Calculations on Ru2W (space group P-1) with r²SCAN yield a calculated band gap of 0.00 eV.
With GW (G0W0 from HSE06), we obtain for ordered In0.5Al0.5N (space group R3m) (+1.6% biaxial strain in the (10-10) plane, other dimensions held) a calculated band gap of 2.05 eV. Experiment gives In0.5Al0.5N (alloy, wurtzite, P63mc) an optical gap of 2.56 eV (film, sputtered on sapphire, degenerate n-type 10^20-10^21 cm-3, Burstein-Moss shifted).